Simulation summary

| crystal | case | method | remark | transition level above valence band of h-BN (0/-1) [eV] | transition level below conduction band of h-BN (0/-1) [eV] |
|---|---|---|---|---|---|
| H at an interstitial site near the interface of h-BN on monolayer WSe2 | depth 0.5 Å in 1L-WSe2 (from interface 2), 1 N neighbours at q = +1, 1 B neighbours at q = -1 | HSE06+D3(BJ) | one site in one model; a metastable level; includes a wider rearrangement of the stack; not converged with the cell's size; this method missed its lab check | 2.48 | 3.05 |